Calculations on the Ag2Cr2MnSe6(13-1) surface in C2/m (top layer AgSe3, then MnCr2) with r²SCAN yield a surface energy of 0.28 J/m². Calculations on a tungsten-for-niobium substitution in K3NbSe4 in Pnma with HSE yield a transition level above valence band (+1/0) of 1.66 eV, a transition level below conduction band (+1/0) of 1.00 eV, a transition level above valence band (0/-1) of 2.55 eV and a transition level below conduction band (0/-1) of 0.11 eV. With HSE, we obtain for the (0001) surface of Mo2SeS3 in P-6m2 (ending in S over Mo, S, S, Mo, S and S, from the bulk band edges) an ionization energy of 5.65 eV. Calculations on the orthorhombic SnTi3(010) surface (top layer Sn, then Ti) with r²SCAN yield a surface energy of 1.49 J/m².